* AlInS3 in Cm, -3% uniaxial strain parallel to [010]: DFT-LDA hole effective mass mh* harmonically averaged over directions 0.557 m_0
* PbCdSSe in R3m: DFT (PBEsol) hole effective mass mh* harmonically averaged over directions 0.468 m_0
* CdN2 in I4/mmm: DFT (PBEsol) (remark: doubtful) hole effective mass mh* harmonically averaged over directions 6.558 m_0
* h-boron nitride in P63/mmc: r2SCAN+rVV10 (remark: doubtful) hole effective mass mh* harmonically averaged over directions 0.967 m_0
* BeBrCl in Ima2: GLLB-SC (remark: doubtful) hole effective mass mh* harmonically averaged over directions 1.803 m_0
* PbSi4C5 in R3m: GFN1-xTB (tight binding) hole effective mass mh* harmonically averaged over directions 1.483 m_0
* silica in P6422, under biaxial strain of -0.8% in the (0001) plane: PBE+D3 (remark: doubtful) hole effective mass mh* harmonically averaged over directions 2.762 m_0
* CdSrNa2Sb2 in Pmc21: r2SCAN meta-GGA hole effective mass mh* harmonically averaged over directions 0.582 m_0, Hill shear modulus 16.07 GPa, Young's modulus (Voigt–Reuss–Hill average) 41.22 GPa, Voigt-Reuss-Hill Poisson ratio ν_VRH 0.282, aggregate compressional wave velocity VP 3.401 km/s
* ordered Ge1.5Si1.5N4 in Pm, -3% biaxial (001) strain at constant perpendicular cell length: DFT (PBE) (remark: doubtful) hole effective mass mh* harmonically averaged over directions 8.890 m_0
* ordered In1.5Al0.5O3 in R3, under biaxial strain of -0.8% in the (0001) plane: DFT (PBEsol) (remark: doubtful) hole effective mass mh* harmonically averaged over directions 2.675 m_0
* HfSiC2 in P63mc: DFT (PBE) hole effective mass mh* harmonically averaged over directions 1.207 m_0
* AlGaInAs3 in P3m1: AM05 (remark: doubtful: the gap is so narrow that the bands may be inverted) hole effective mass mh* harmonically averaged over directions 0.072 m_0
* ordered Sn0.25Ge0.25Si0.5O2 in Immm: DFT (PBE) hole effective mass mh* harmonically averaged over directions 1.411 m_0
* Cd3SSe2 in R3, under biaxial strain of +1% in the (0001) plane: GLLB-SC hole effective mass mh* harmonically averaged over directions 0.311 m_0
* AlB7N8 in Imm2, at p = 4 GPa: DFT-LDA (remark: doubtful) hole effective mass mh* harmonically averaged over directions 1.293 m_0
* LiBaB3S6 in Cc: DFT (PBE) hole effective mass mh* harmonically averaged over directions 1.818 m_0
* Ge3Si5 in Cm, +3% uniaxial strain along [100]: DFT (PBEsol) (remark: doubtful: the gap is so narrow that the bands may be inverted) hole effective mass mh* harmonically averaged over directions 0.164 m_0
* tungsten sulfoselenide, two-dimensional crystal, uniaxially strained by +1.5% along a shortest lattice vector: GFN1-xTB (tight binding) hole effective mass mh* harmonically averaged over directions 0.759 m_0, energy difference ΔE with respect to the unstrained lattice 2.272 meV per atom, uniaxial stress as force per unit width (positive for tension) 1.565 N/m
* gallium(II) sulfide in R-3m: PBE+D3(BJ) hole effective mass mh* harmonically averaged over directions 0.375 m_0
* LaTeCl in P4/nmm, uniaxially strained by -3.6% along [110], zero transverse strain: r2SCAN meta-GGA hole effective mass mh* harmonically averaged over directions 0.522 m_0, energy difference ΔE with respect to the unstrained lattice 14.96 meV per atom, σ_uniaxial (tensile > 0) -4.789 GPa
* ordered RbO3Br0.5Cl0.5 in Cm, lattice parameters set to Cs2O6BrCl values: DFT (PBEsol) (remark: doubtful) hole effective mass mh* harmonically averaged over directions 6.022 m_0
* B1 potassium bromide: DFT-LDA hole effective mass mh* harmonically averaged over directions 1.324 m_0
* BaCdAsF in P4/nmm: r2SCAN meta-GGA hole effective mass mh* harmonically averaged over directions 0.424 m_0
* InSc3O6 in Pm: DFT (PBEsol) (remark: doubtful) hole effective mass mh* harmonically averaged over directions 1.266 m_0